DFT results

1. ordered Mg0.5Zn0.5O [P3m1], uniaxially strained by -1.5% along [0001]: DFT-PBEsol lowest q = 0 optical phonon frequency ν_opt (minus sign if imaginary) 133.2 cm^-1, direction-averaged optical dielectric constant 3.807
2. ordered Sn0.25Si0.75O2 [C2/m]: DFT-PBE average volume per atom 9.1 Å³ per atom
3. boron arsenate [P2_1], at 15 GPa: PBEsol+D3(BJ) calculated band-gap energy 3.62 eV
4. Cd7S6Se [R3m], -0.5% isotropic strain within the (0001) plane: DFT-PBE calculated band-gap energy 0.66 eV
5. NiAuIn [P6_3/mmc], lattice fixed to that of NiCoIn: DFT-PBE density of electronic states g(E) within roughly 0.2 eV on either side of the Fermi level 0.428 states/eV per atom, maximum atom-resolved spin moment 0.000 μB
6. quartz-type germanium dioxide: DFT-PBEsol E_f -1.68 eV per atom; vs lab value: formation enthalpy = -132.3 kcal/mol (hexagonal, α-quartz type, 298 K)
7. tungsten digermanide [I4/mmm], at 4.5 GPa: DFT-PBEsol volume change -2.209 %
8. Cs2MoLiF6 [Fm-3m]: DFT-PBE (remark: doubtful: the cell is unstable against strain in DFT) stiffness matrix element C11 29.83 GPa, stiffness matrix element C12 36.76 GPa, stiffness matrix element C44 25.39 GPa
9. CrFe4B2Si [I4/mcm], at 2.5 GPa: DFT-PBEsol average volume per atom 9.4 Å³ per atom
10. aluminum, +2% isotropic strain within the (001) plane: DFT-PBE density of electronic states g(E) within roughly 0.2 eV on either side of the Fermi level 0.394 states/eV per atom, average Fermi velocity 15.19 10⁵ m/s, avg. in-plane stress (+ = tension) 2.847 GPa
11. LaZrNO2 [Pmma]: DFT-PBEsol average volume per atom 14.2 Å³ per atom
12. magnesite (MgCO3) [R-3c]: HSE06@PBE calculated band-gap energy 7.19 eV